Computed values

When a surface Hf atom (bonded to 6 O, and to N of the adsorbate; 1.8 Å below the adsorbate-free surface's top heavy atom) beside intact adsorbed 1,2,4-triazole on hydroxylated monoclinic HfO2(-111) surface (2.3 terminal OH/nm², 2.3 bridging OH/nm²) (surface coverage 0.76 nm⁻²) is calculated with HSE06 ΔSCF on r²SCAN+rVV10 geometries (remark: its lab check passed, but had no case like this; less sure for a transition metal in a compound), the core-level Hf 4f7/2 binding-energy shift (relative to the substrate's own line) is 0.12 eV.